DFT results

When ScGaAlBP₄ (space group Pm, monoclinic) ((1+1) SL) is calculated with GW (G₀W₀@PBEsol), the calculated energy band gap is 1.1 eV.